- interstitial F at the coincidence interface of Al3Sc(111) with N-terminated WC-type TaN(0001), most stable site, one solute atom per 0.87 nm², matched at 1:4 surface cells, rotated by 0°, TaN strained by -1.6% and -1.6%: r2SCAN (remark: an idealized interface, with no sites tried inside the TaN) minimum F-Al distance from the solute 1.93 angstrom, minimum F-Sc distance from the solute 2.05 angstrom, minimum F-N distance from the solute 2.47 angstrom, Bader charge on the F solute atom -1.03 e, fluorine solute atomic volume from Voronoi analysis 10.7 Å^3